| Formula | Case | Functional | Al-H bond length in the transition state (breaking bond) [angstrom] | Modulus of the imaginary harmonic frequency of the transition structure on a rigid slab [1/cm] | net adsorbate charge at the transition state from Bader analysis [e] | ZPE correction to the forward barrier [eV] |
|---|---|---|---|---|---|---|
| reaction AlH(CH3)2* → Al(CH3)2* + H* on Al-terminated γ-TiAl(110) precovered with 17.5 Al per nm² | 1.37 nm² cell | rev-vdW-DF2 | 2.76 | 596 | -0.53 | -0.09 |